the reaction Al(C2H5)3F* → Al(C2H5)2F* + C2H5* on Al-terminated D023-ZrAl3(110) was studied in RPBE//rev-vdW-DF2 (remark: this method puts whole depositions too far uphill), where its reaction energy with each species adsorbed separately equals -0.29 eV.
Ga-site Mo in wurtzite GaN (#186) (charge +2, spin 1/2, about Cs symmetry, nucleus: Ga with 4 N at 1.92 to 2.03 Å, 3.22 Å from the atom with the most spin, mean of 2 alike) was studied in HSE06 hybrid DFT (remark: the isotropic part lacks core polarization), where its ⁶⁹Ga isotropic hyperfine coupling equals 72.7 MHz and its dipolar hyperfine coupling T(⁶⁹Ga) (A∥ = A_iso + 2T) equals 4.70 MHz.
Within RPBE//r2SCAN+rVV10, the reaction H(g) + SiH2Cl* → SiH2* + HCl(g) (abstraction by a radical) at a surface C atom on otherwise H-passivated diamond(001)-2×1 (neighbouring C atom carrying H, lateral cell area 1.01 nm²) (remark: not checked against measurements) is found to have an adsorption energy prior to reaction, negative for binding of 0.09 eV, a ΔE_rxn from the separated reactants to the separated products of -0.05 eV, a ΔE_rxn from the separated reactants to the adsorbed products, prior to desorption of 0.01 eV and an energy needed to release the adsorbed product into the gas phase of -0.06 eV.
Within harmonic transition-state theory on optB88-vdW//rev-vdW-DF2, the reaction Rh(CH3C(O)CHC(CH2)O)(CO)2* → Rh(CO)2* + CH3C(O)CHC(CH2)O* on Rh(111) (remark: the same calculation in rev-vdW-DF2 missed its lab check on barriers; a ligand is bound by another atom than usual; DFT didn't follow the whole path) is found to have a log10 of the site-normalized backward rate constant in s⁻¹ at unit coverages, 300 °C of 9.1.
Within rev-vdW-DF2, the band of the antisymmetric Si-O stretch of O bonded to two Si (mixed with the rock of CH3 bonded to N; one mode per cell) at the reacting site after the step O-SiMe3* + SiH(NMe2)3 → O-SiH(NMe2)2* + SiMe3(NMe2) (earlier: SiMe3(NMe2) binds at O-H and loses NMe2 as HNMe2) on OH-terminated α-cristobalite SiO₂(101) with 4.9 single Si-OH groups per nm² (computational cell 1.6 nm² in area) (remark: such values missed their lab check in r2SCAN+rVV10; the product may have lower forms) is found to have a harmonic vibrational wavenumber ν̃ of 1076 cm-1.
ZrCp(NMe2)3 adsorbed on a free monolayer of MoS2, with one top S in 16 missing (associative (non-dissociative) adsorption at 0.72 nm⁻²) was studied in rev-vdW-DF2//r2SCAN+rVV10 (remark: not checked against measurements; the gap nearly closes, so it's sensitive to the cell and method), where its adsorption energy (negative if bound) equals -0.82 eV.
Si–O bond cleavage in Si(OSiH₃)₂F-OSiH₃ (a cluster model of SiO₂) by HF together with H₃O⁺ in aqueous solution (3 more waters included explicitly, 1 mol dm⁻³ etchant with its components already associated, proceeds associatively) was studied in ωB97M-V/C-PCM//B3LYP-D4 (remark: this method missed its lab check), where its Gibbs energy ΔG at 25 °C of the third intermediate (an adduct) referenced to infinitely separated reactants equals 56.0 kJ/mol.
Within HSE06-D3(BJ)//r2SCAN+rVV10, the etch step *Y + *OH + HCl(g) → *Y-Cl + H2O(g) (HCl turning OH into H2O; once the site has reacted with 1 HCl) on bare bixbyite Y2O3(111) (1.94 nm² cell) is found to have a calculated HOMO–LUMO gap of the thin slab before the step, including surface states of 4.38 eV, an E_HOMO (slab, before reaction, vs. vacuum) of -6.44 eV, a slab LUMO energy vs. vacuum before the reaction step of -2.06 eV, a calculated Eg of the thin slab at the TS, surface states included of 4.39 eV, a calculated electronic band gap of the thin slab model at the end of the step, including surface states, with any evolved gas removed of 4.39 eV and a slab HOMO energy vs. vacuum after reaction, with any gas-phase product removed of -6.71 eV.
An O atom (bonded to 1 Ga and 3 Zn; 2.66 Å from the defect) at an O vacancy holding two H (charge 0; as two H on metals; the missing O was bonded to 1 Ga and 3 Zn; nearest metals Ga at 1.6 Å, Zn at 2.1 Å, Zn at 2.2 Å, Zn at 3.0 Å and Zn at 3.5 Å) in amorphous gallium zinc oxide with an atomic Ga:Zn ratio of 1:5 was studied in r2SCAN meta-GGA (remark: not checked against measurements; a learned potential made the glass; includes a lasting rearrangement of the glass; with the core hole its sign may differ), where its O 1s binding energy shift in the initial-state approximation, relative to the O mean in the pristine film equals -0.43 eV and its initial-state O 1s core-level binding energy shift relative to the same atom in the defect-free structure equals -0.48 eV.
Interstitial C next to interstitial C in 4H-SiC (P63mc) (4H polytype, charge +1, Cs symmetry, local vibrational mode: the 2nd highest of 4, shared by the defect's C and C) was studied in r2SCAN meta-GGA, where its proportion of the vibrational mode's kinetic energy carried by the other atom of the defect's C pair equals 0.41, its E_kin(atom)/E_kin(mode) for one C at 1.43 Å from the defect C equals 0.31, its E_kin(atom)/E_kin(mode) for one C at 1.39 Å from the defect C equals 0.14, its fractional contribution of one of the defect's two carbon atoms to the kinetic energy of the mode equals 0.12 and its angle between the c axis and the displacement of the other of the two C atoms in the defect equals 51 degrees.
Within LAK on r2SCAN geometries, a Ga atom (bonded to 4 O; 3.71 Å from the defect) at interstitial H (charge -1; as a hydroxyl; nearest metals Ga at 2.4 Å, Ga at 2.6 Å, Ga at 2.9 Å, Zn at 3.0 Å and Ga at 3.1 Å) in amorphous gallium zinc oxide with an atomic Ga:Zn ratio of 2:1 (remark: such values missed their lab check; a learned potential made the glass; metals trap two of the electrons) is found to have a ⁷¹Ga quadrupole coupling constant (C_Q) of 20.4 MHz.
Al-site Ti in 2H-AlN (charge 0, spin 1/2, about Cs symmetry, nucleus: Al with 4 N at 1.87 to 1.90 Å, 3.13 Å from the atom with the most spin, mean of 2 alike) was studied in r2SCAN on HSE06 geometries, where its local spin population from Voronoi analysis equals 0.003 electrons.
A defect pair of O-site N and Hf-site La in o-HfO₂ (#29) (global-minimum configuration found for each charge state) was studied in DD-r2SCAN (remark: not checked against measurements), where its lowest eigenvalue of the elastic dipole tensor in charge state 0 (positive for lattice expansion) equals 14.4 eV, its second-largest principal component of the elastic dipole tensor for charge state 0 (positive if the defect expands the lattice) equals 17.1 eV and its highest principal component of the elastic dipole tensor, P_max (charge state 0, positive for expansion of the host) equals 30.7 eV.
Within r2SCAN+rVV10, polar orthorhombic (Pca21) ZrO2 with Er on 6.25% of the cation sites and compensating vacancies on 1.56% of the O sites ((001) film at +2% biaxial strain, one quasi-random Zr30Er2O63 cell, uniform polarization reversal with the polar and spacer layers swapping roles) (remark: 4f levels left out) is found to have a V/N_cation at the transition state of 35.38 Å³ and a calculated electronic band gap (at the transition state) of 3.84 eV.
Within r2SCAN+rVV10, the P21/c monoclinic phase of Hf₀.₅Zr₀.₅O₂ with Ba dopants at 6.25% of cation sites and charge-neutralizing O vacancies at 3.12% of sites (in-plane cell vectors of the polar phase's (111) plane scaled by 0% biaxial strain, own orientation of lowest energy, one special quasi-random Hf₁₅Zr₁₅Ba₂O₆₂ cell) is found to have an average Bader charge of Ba of 1.54 e, an average Bader charge of Hf of 2.71 e, an average Bader charge of Zr of 2.67 e and an average Bader charge of O of -1.35 e.
The band of the skeletal bend at CH bonded to two C and three Mo (the 2nd highest in wavenumber of 5 such; 2 modes per cell) at the reacting site after the step Pt(MeCp)Me3 → Pt(MeCp)Me2* + Me* on clean Mo(110) surface (computational cell 1.1 nm² in area) was studied in r2SCAN+rVV10 (remark: other bonds also changed, which the equation doesn't show; the product may have lower forms), where its relative contribution of the named vibration to the band equals 28 %.